Calculated properties

| Formula | Space group | System | Functional | Remark | Result |
|---|---|---|---|---|---|
| rutile germanium dioxide | - | Ru interstitial | DFT-HSE06 | a lower state may be missing; this method missed its lab check on levels | ZPL (e⁻ capture at q = +3) 2.30 eV; Franck–Condon shift for electron capture at charge +3 0.96 eV; average phonon energy for electron capture in charge state +3 74 meV; Huang–Rhys factor S (lower bound, electron capture, q = +3) 13.0; classical barrier for nonradiative electron capture in the +3 charge state 0.47 eV; photoluminescence peak energy for radiative recombination of a conduction-band electron with the defect in charge state +3 1.35 eV |
| monoclinic Al3YN4 | Cm | Cr substitutional on Al, an ordered alloy, on the 2a site with 4 N neighbours at a mean 1.95 Å | DD-RSH-CAM | this method missed its lab check on levels | ZPL (e⁻ capture at q = +1) 2.62 eV; Franck–Condon shift for electron capture at charge +1 1.03 eV; average phonon energy for electron capture in charge state +1 83 meV; Huang–Rhys factor S (lower bound, electron capture, q = +1) 12.4; classical barrier for nonradiative electron capture in the +1 charge state 0.61 eV; photoluminescence peak energy for radiative recombination of a conduction-band electron with the defect in charge state +1 1.59 eV |
| orthorhombic ordered Hf0.5Zr0.5O2 | Cmmm | Er substitutional on Zr | DD-RSH-CAM | a lower state may be missing; this method missed its lab check on levels | ZPL (e⁻ capture at q = 0) 5.15 eV; Franck–Condon shift for electron capture at charge 0 1.56 eV; average phonon energy for electron capture in charge state 0 50 meV; Huang–Rhys factor S (lower bound, electron capture, q = 0) 31.6; classical barrier for nonradiative electron capture in the 0 charge state 2.05 eV; photoluminescence peak energy for radiative recombination of a conduction-band electron with the defect in charge state 0 3.58 eV |
| 4H-silicon carbide | - | O substitutional on C, on the 2b site with 4 Si neighbours at a mean 1.88 Å | r²SCAN with HSE06 band edges | - | zero-phonon line for hole capture in charge state +1 2.16 eV; d_FC (hole capture, initial charge state +1) 0.52 eV; average vibrational quantum for hole capture by a center of charge +1 67 meV; lower limit of the Huang-Rhys parameter for hole capture at q = +1 7.8; classical barrier height E_b for nonradiative h⁺ capture at q = +1 1.31 eV; photoluminescence linewidth at 300 K for recombination of a valence-band hole with the defect in charge state +1 0.47 eV |
| sapphire (alumina) | - | Pd interstitial | r²SCAN with HSE06 band edges | a lower state may be missing | zero-phonon line for hole capture in charge state 0 4.26 eV; d_FC (hole capture, initial charge state 0) 1.73 eV; average vibrational quantum for hole capture by a center of charge 0 64 meV; lower limit of the Huang-Rhys parameter for hole capture at q = 0 27.2; classical barrier height E_b for nonradiative h⁺ capture at q = 0 0.92 eV; photoluminescence linewidth at 300 K for recombination of a valence-band hole with the defect in charge state 0 0.85 eV |
| beta-gallium oxide | C2/m | Ni substitutional on Ga, on the 4i site with 6 O neighbours at a mean 2.00 Å | DFT-HSE06 | this method missed its lab check on levels | ZPL (e⁻ capture at q = 0) 2.45 eV; Franck–Condon shift for electron capture at charge 0 1.12 eV; average phonon energy for electron capture in charge state 0 77 meV; Huang–Rhys factor S (lower bound, electron capture, q = 0) 14.5; classical barrier for nonradiative electron capture in the 0 charge state 0.40 eV; photoluminescence peak energy for radiative recombination of a conduction-band electron with the defect in charge state 0 1.33 eV |
| γ-indium monoselenide | - | Si substitutional on Se, on the 3a site with 3 In neighbours at a mean 2.65 Å | DD-RSH-CAM | - | ZPL (e⁻ capture at q = 0) 0.74 eV; Franck–Condon shift for electron capture at charge 0 0.19 eV; average phonon energy for electron capture in charge state 0 17 meV; Huang–Rhys factor S (lower bound, electron capture, q = 0) 11.2; classical barrier for nonradiative electron capture in the 0 charge state 0.41 eV; photoluminescence peak energy for radiative recombination of a conduction-band electron with the defect in charge state 0 0.55 eV |
| h-boron nitride | P63/mmc | P interstitial | DD-RSH-CAM | a lower state may be missing; this method missed its lab check on levels | zero-phonon line for hole capture in charge state -1 3.54 eV; d_FC (hole capture, initial charge state -1) 0.80 eV; average vibrational quantum for hole capture by a center of charge -1 101 meV; lower limit of the Huang-Rhys parameter for hole capture at q = -1 7.9; classical barrier height E_b for nonradiative h⁺ capture at q = -1 2.35 eV; PL peak position for radiative hole capture by the -1 charge state 2.74 eV |